First-principles data

We ran DFT (PBEsol) on YAgSe2(001) (P212121) (slab thickness = 20.4 Å) and found that its ionization energy is 5.7 eV.
When a neutral O monovacancy (3-fold site) in BaTi2Nb2O6 (P4/mmm) (vs. pure elements, 33 atoms/cell) is calculated with HSE06 hybrid DFT, the defect formation enthalpy ΔH_f is 5.5 eV.